Calculated properties

Crystal & System & Theory & Remark & Result \\
\hline
V_O near the a-HfO$_2$/1L-MoS$_2$ interface & 1.1 Å into the amorphous HfO2 from interface 1, total charge +2, reaction: H in the O vacancy + H on a nearby anion → the vacancy + H2 & HSE06+D3(BJ) & one path at one site in one model; may include a change elsewhere in the stack; not checked against measurements & reverse barrier 1.23 eV \\
(111)-oriented Si with 100% of its top-layer atoms carrying one OH apiece & etch step (*Si)3Si(OH) + HBr(g) → (*Si)3SiBr + H2O(g) (HBr replacing OH), cell area 1.15 nm² & rev-vdW-DF2//r2SCAN+rVV10 & r2SCAN+rVV10 missed its lab check on barriers; a higher saddle may lie on the way; the saddle covers only a later part of the step; the saddle covers only part of the step & reverse barrier (from the adsorbed products) 0.38 eV \\
otherwise clean Si(001)-2×1 with one Ge atom in the nearest like top site not bonded to the site & reaction PH2* → PH* + H* (decomposition of an adsorbed fragment; the group's H moves to a surface Si atom that is two bonds from its site, and its P atom bonds to a surface Ge atom that is two bonds from its site) at the two atoms of one dimer (Si-PH2 and Si-H), 2.36 nm² supercell & r2SCAN+rVV10 & this method missed its lab check on barriers; a bare dimer is flat rather than buckled in some state; a spin crossing wasn't calculated; its electronic state is in doubt & reverse barrier 0.95 eV \\
β-Si$_3$N$_4$ (0001) surface with NH$_2$ and NH densities of 6.0 and 6.0 nm⁻², respectively & reaction N-MoCl4* + NH3 → N-MoCl3(NH2)* + HCl (co-reactant's ligand exchange; following N-H* + MoCl5 → N-MoCl4* + HCl; the grafted Mo is bonded to one N of the surface; one surface proton has also moved), 1.50 nm² supercell & r2SCAN+rVV10 & this method missed its lab check on barriers; other bonds change too & reverse barrier (from the adsorbed products) 0.51 eV; overall barrier (largest rise from any state to a later one, desorption included) 1.59 eV \\
hydroxylated bixbyite Y$_2$O$_3$(111) with 3.1×10¹⁴ cm⁻² bridging OH groups & reaction O-H* + HfCl4 → O-HfCl3* + HCl (first ligand exchange), 1.94 nm² supercell & HSE06-D3(BJ)//r2SCAN+rVV10 & r2SCAN+rVV10 missed its lab check on barriers; a barrierless path may exist; a lower path may exist; other bonds change too; the saddle may be that of another motion & reverse barrier (from the adsorbed products) 0.09 eV; overall barrier (largest rise from any state to a later one, desorption included) 2.04 eV \\
a-SiO$_2$/a-InGaZnO$_4$ interface with a nearby oxygen vacancy & 3.1 Å into the amorphous InGaZnO4 from interface 2, total charge +2, reaction: H in the O vacancy + H on a nearby anion → the vacancy + H2 & HSE & one path at one site in one model; the H2 is bound to the site; the end is hardly a minimum; not checked against measurements & reverse barrier 0.01 eV \\
a-Al$_2$O$_3$/a-SiO$_2$ interface with a nearby oxygen vacancy & 1.2 Å into the amorphous Al2O3 from interface 1, total charge +2, reaction: H in the O vacancy + H on a nearby anion → the vacancy + H2 & HSE & one path at one site in one model; more than one step, with one saddle converged; not checked against measurements & reverse barrier 0.50 eV \\
host Zn-O bond close to the interface of an amorphous HfO$_2$ film on amorphous InGaZnO$_4$ & 0.4 Å into the amorphous HfO2 from interface 1, total charge 0, reaction: Zn-O + H2 → Zn-H + H-O & HISS & one path at one site in one model; the products have a lower arrangement; not checked against measurements & reverse barrier 0.48 eV \\
non-defect Ge–Ge bond near the interface of Ge(001) covered by GeO$_2$ & 1.1 Å into the Ge from interface 1, total charge 0, reaction: Ge-Ge + H2 → Ge-H + H-Ge & r²SCAN & one path at one site in one model; not checked against measurements & reverse barrier 1.50 eV \\
hydroxylated α-cristobalite SiO$_2$(101) (4.9 OH/nm², single silanols) & etch step (*O)2SnF2 + HF(g) + H2O(g) → (*O)SnF3···*OH + H2O(g) (HF adding across the Sn-O back bond, with H2O as the proton's relay; once the site has reacted with 1 HF; Sn in place of the reacting Si atom; the site also has a dative bond to *OH), cell area 1.63 nm² & RPBE//r2SCAN+rVV10 & r2SCAN+rVV10 missed its lab check on barriers; a barrierless path may exist; a higher saddle may lie on the way; the product is barely a minimum; the saddle covers only a later part of the step; the saddle covers only part of the step & reverse barrier (from the adsorbed products) 0.05 eV \\
regular Al-Sn bond near the interface of amorphous Al2O3 on SnO(001) & 0.7 Å into the SnO from interface 1, total charge 0, reaction: Al-Sn + H2 → Al-H + H-Sn & HISS & one path at one site in one model; not checked against measurements & reverse barrier 0.41 eV \\
a regular Al-O bond near the interface of Al2O3 on Ga-terminated GaAs(001) & 1.2 Å into the amorphous Al2O3 from interface 1, the upper cation-terminated (001) face of GaAs against Al2O3, total charge 0, reaction: Al-O + HF → Al-F + H-O & r²SCAN & one path at one site in one model; the bonds that change differ from those named; may include a change elsewhere in the stack; not checked against measurements & reverse barrier 1.58 eV \\